{"formula": "CuAu-I ordered InGaAs2", "case": "substitutional Be impurity at the Ga site paired with a substitutional Te impurity at the As site, alternating In and Ga (001) layers (actual alloy largely disordered), q = 0, point group Cs", "xc": "RPBE at r2SCAN's lattice", "average Be–As bond length (3 bonds of the defect Be, 64-site supercell, single k-point) [Å]": 2.268}